Computed values

## MoI4* on NH-precovered Mo(110), 10.7 NH nm⁻², simulation cell of 1.12 nm² in the surface plane
rev-vdW-DF2 results
remark: the layer rearranges into a higher form than its reference, and a lower one may exist
shortest bond from adsorbate Mo to surface Mo: 2.62 Å
d_min(I–Mo), adsorbate I to surface Mo: 2.80 Å
maximum Mo–I bond distance in the adsorbate: 2.94 Å